Simulation summary

RPBE run on CsVBr3 [P63/mmc] (remark: not the ground state) finished: largest single-site spin moment (m_max) = 2.908 Bohr magnetons; vs measured: ordered moment = 1.87 μB (CsNiCl3 type, for V, neutron diffraction)
rev-vdW-DF2 run on CrPCl, freestanding sheet finished: largest single-site spin moment (m_max) = 2.355 Bohr magnetons
r2SCAN run on cobalt chloride, freestanding sheet finished: largest single-site spin moment (m_max) = 2.556 Bohr magnetons
WC run on vanadium ditelluride, freestanding sheet, two layers, turned 180°, Te over Te finished: largest single-site spin moment (m_max) = 0.984 Bohr magnetons
PBEsol+U run on NiClBr, freestanding sheet, two layers, turned 180°, Cl over Br finished: largest single-site spin moment (m_max) = 1.631 Bohr magnetons
LDA (VWN) run on cobalt(II) bromide, freestanding sheet finished: largest single-site spin moment (m_max) = 2.406 Bohr magnetons